GaPt2YGe(100) [#129], 6.2 Å film | HISS | theoretical VBM–CBM gap 0.00 eV
Au2Ag [Cmcm], (100) surface, 8.2 Å film | r2SCAN | theoretical VBM–CBM gap 0.00 eV
YGe(100) [#62], 7.9 Å film | HSE06 | theoretical VBM–CBM gap 0.00 eV [experiment: bulk YGe (Cmcm): band gap = 0 eV (metallic, no gap)]
GeI2 [#164] | HSE06 | theoretical VBM–CBM gap 2.60 eV
Ni2Fe(001) [#63], 5.2 Å film | r2SCAN | theoretical VBM–CBM gap 0.00 eV
CaPb3Ge2O8 [C2] | HSE06 | theoretical VBM–CBM gap 4.02 eV
orthorhombic PbCaO3(001), 8.5 Å film | MS0 | theoretical VBM–CBM gap 0.93 eV
ordered MgZr0.5Ti0.5(110) [#99], 6.3 Å film | LDA | theoretical VBM–CBM gap 0.00 eV
GaCuIrV(110) [#216], 10.5 Å film | r2SCAN (remark: doubtful) | theoretical VBM–CBM gap 0.00 eV
HgCd2O3 [#44] | HISS+SOC | theoretical VBM–CBM gap 0.96 eV
In4Rh2Ir(10-11) [#166], 3.8 Å film | PBEsol | theoretical VBM–CBM gap 0.00 eV
SmKS2 [#166] | HSE06 (remark: doubtful: the run may have ended in a false, metastable or unconverged electronic or spin state) | theoretical VBM–CBM gap 0.00 eV
ordered PbS0.5Te0.5(11-20) [#160], 6.4 Å film | HISS | theoretical VBM–CBM gap 1.86 eV
Rb3OI(11-20) [#194], 15.4 Å film | LDA | theoretical VBM–CBM gap 0.74 eV
YbBr2(001) [#58], 10.6 Å film | HSE06 (remark: 4f levels left out) | theoretical VBM–CBM gap 5.31 eV
ordered Al1.5Ga0.5Te5 [#1] | r2SCAN0 | theoretical VBM–CBM gap 2.00 eV
IrMoRe2Ta4 [#47] | r2SCAN | theoretical VBM–CBM gap 0.00 eV
Zn3NiZr2, (10-10)-cut slab, about 9 Å thick (on the ordered crystal's own axes) | PBEsol | theoretical VBM–CBM gap 0.00 eV
BiSb3S2Se2Te2 [Pm] | HSE06+D3 | theoretical VBM–CBM gap 0.46 eV
AsP3 [Pm], sheet, 2 layers | r2SCAN+D3(BJ) | theoretical VBM–CBM gap 1.35 eV
Fr3Bi [Fm-3m] | HSE06 (remark: doubtful: the gap is so narrow that the bands may be crossed or inverted) | theoretical VBM–CBM gap 0.06 eV
K3F2Br(010) [#71], 13.1 Å film | HSE12 | theoretical VBM–CBM gap 5.20 eV
ordered Ta1.5Nb1.5In [#107] | HISS | theoretical VBM–CBM gap 0.00 eV
AgCu2AsS4 [#5] | HSE06 | theoretical VBM–CBM gap 0.93 eV